Simulation summary

H at an interstitial site in amorphous In-Ga-Zn oxide (In:Ga:Zn = 1:2:1 at. ratio) (simulation cell of 171 atoms, sample ID 6, Fermi level at the conduction band bottom, energies vs. ½H₂) was studied in HSE06 (relaxed in HSE06) (remark: a learned potential made the glass; not checked against measurements; includes a lasting rearrangement of the glass), where its most-stable-site formation energy (charge -1, OH plus two adjacent trapped electrons) equals 0.03 eV.

Within RPBE//rev-vdW-DF2, cyclo[C(C)CHCHCHCH]* + O* → cyclo[C(C)CCHCHCH]* + OH* on Ru(0001) (remark: not checked against measurements) is found to have a reaction energy relative to isolated adsorbed species, without coadsorbate interactions of 1.01 eV.